Computed values

| formula | system | method | remark | result |
|---|---|---|---|---|
| porous methylated silica glass (SiCOH) containing two CH3 groups per three Si (modeled by Si₂₇C₁₈O₄₅H₅₄) | reaction Si-CH3 + HBr → Si-Br + CH4 of one molecule with one Si-CH3 bond, at one 1.84 Å bond picked as typical, with the attacked Si bonded to 3 O and 1 C, and the leaving C to 3 H and 1 Si at angles of 110°, 111° and 111° to the bond, with the molecule beside it, before it reacts | r2SCAN+rVV10 | the glass is a bond-switching model | distance from the attacked Si to the leaving C 1.83 Å; distance from the attacked Si to the molecule's Br 4.23 Å; distance from the molecule's Br to the transferred H 1.45 Å; distance from the leaving C to the transferred H 3.08 Å |
| H-free amorphous silicon oxycarbide with 9 at.% C (Si₄₂C₁₀O₆₄ model) | reaction Si-C + CH3OH → Si-OCH3 + H-C of one molecule with one Si-C bond, at one 1.93 Å bond picked as typical, with the attacked Si bonded to 2 O and 2 C, and the leaving C to 4 Si at angles of 109°, 113° and 117° to the bond, in the product | r2SCAN+rVV10 | the glass is a bond-switching model; other bonds change too | distance from the attacked Si to the leaving C 3.84 Å; distance from the attacked Si to the molecule's O 1.89 Å; distance from the molecule's O to the transferred H 4.32 Å; distance from the leaving C to the transferred H 1.10 Å |